formula	space group	system	functional	remark	result	measured
Ni	-	-	r2SCAN	-	elastic Debye temperature 509.7 K	Debye temperature = 450 K (fcc)
Ba3SrNb2O9	P-3m1	+1% uniaxial strain along [0001]	PBEsol	-	mean transverse strain -0.230 %	-
TaNbCo₆	P6̄m2	-0.75% axial strain in the [112̄0] direction	PBE	-	calculated band gap 0.0 eV	-
InAlPAs	Pmm2	+1% uniaxial strain along [001], other dimensions held	HSE06@PBE	-	calculated smallest direct gap 1.736 eV	-
TiSi	Cmmm	+1% axial strain in the [010] direction	PBE	-	calculated band gap 0.0 eV	unstrained TiSi (Pnma): band gap = 0 eV (metallic, no gap)
TaWMo₂Se₈	Pmm2	-	r²SCAN+D3(BJ)	-	longest distance from W to its first shell of neighbours 2.543 Å	-
AuBiPF	P3m1	-	PET-MAD-S 1.6 (machine-learned potential)	doubtful: it includes the strain energy of another functional's geometry	energy of formation -0.5 eV/atom	-
Y2BiTaO7	Imma	-	BLYP	doubtful: it includes the strain energy of another functional's geometry	energy of formation -3.0 eV/atom	-
IrPb	P6/mmm	-	LDA	-	density of states within about 0.2 eV of the Fermi level 0.397 states/eV per atom	-
SiGe	Cm	-	Tersoff (force field)	-	volume 23 Å³/atom	-
YTiFe2Co2	Imm2	-	PBE	doubtful	density of states within about 0.2 eV of the Fermi level 1.005 states/eV per atom; spin polarisation near the Fermi level -45.20 %; largest spin moment on one atom 2.096 μB	-
TaVO₅	P2₁/m	-1% axial strain in the [100] direction	PBEsol	-	hole mass (harmonic mean over directions) 2.407 m_e; energy relative to the unstrained cell 1.211 meV/atom; uniaxial stress, positive in tension -3.298 GPa	-
MgCu₇O₈	Pm	-	MACE-MPA-0 (machine-learned potential)	-	volume 12 Å³/atom	-
CdHfMoO₆	P312	-	vdW-DF-C09	-	elastic Debye temperature 392.7 K	-
MgCo₆Ge₃Si₃	P6̄m2	+2.4% (0001) biaxial strain	PBEsol	-	density of states within about 0.4 eV of the Fermi level 0.549 states/eV per atom	-
GeSiN₂O	Cm	-	PBE	-	calculated smallest direct gap 3.473 eV	-
Ge2Si3	C2/m	+2% biaxial strain in the (001) plane	Tersoff (force field)	-	volume 22 Å³/atom	-
Sn₃GeSSe₇	-	atomically thin sheet	PBEsol	-	calculated band gap 0.5 eV	-
Cd₃Zn₂S₃Se₂	Cm	-	r2SCAN	-	energy of formation -0.8 eV/atom	-
MgZnO₂	Pm	-	SevenNet-0 (machine-learned potential)	-	energy of formation -2.1 eV/atom	-
In₃La₃TlGa₂	P6̄	-	PET-OMAD-S (machine-learned potential)	-	bulk modulus 57 GPa	-
Nb₃Mn₂Si	Fd3̄m	-	PBE	-	net moment 0.1 μB/atom	-
YInGa₂O₆	R3	+1% (101̄0) biaxial strain	PBE	-	calculated band gap 2.1 eV	-
Mo3FeN4	P2/m	-	RPBE	doubtful: it includes the strain energy of another functional's geometry	energy of formation -0.3 eV/atom	-
Mn3FeSi4	R3	+1.5% shear strain between [1-100] and [0001]	PBEsol	-	mean distance to the nearest neighbour 2.257 Å; shortest distance from Si to its first shell of neighbours 2.244 Å; longest distance from Si to its first shell of neighbours 2.777 Å	-
WGeSi	Cmmm	+2.4% (001) biaxial strain	PBE	-	volume 15 Å³/atom	-
HfZrGe₂O₈	Pmm2	under 4 GPa pressure	PBE+D3(BJ)	-	volume 10 Å³/atom	-
Ag3Cu3N2	P-4m2	+1.5% uniaxial strain along [110]	PBE	-	hole mass (harmonic mean over directions) 0.269 m_e; energy relative to the unstrained cell 0.516 meV/atom; uniaxial stress, positive in tension 0.681 GPa	-
CuCoAl₂	P4/mmm	-	LDA	-	bulk modulus 170 GPa	-
C1b MnPtSb	-	-	PBE	-	elastic Debye temperature 208.4 K	-
ZrMoN₂	P6̄m2	+0.75% (0001) biaxial strain	r²SCAN+rVV10	-	density of states within about 0.2 eV of the Fermi level 0.222 states/eV per atom	-
SrBa2F6	P-3m1	+2.25% shear strain between [0001] and [11-20]	optB88-vdW	-	mean electron mass 0.48 m_e	-